Calculated properties

formula	space group	case	functional	result
YAuS2	R-3m	-	GGA-PBEsol	theoretical Eg (direct) 2.379 eV
ordered Mg0.5Hg0.5Te	P-4m2	(001) biaxial strain, ε = +1%	HSE	theoretical E_gap 1.3 eV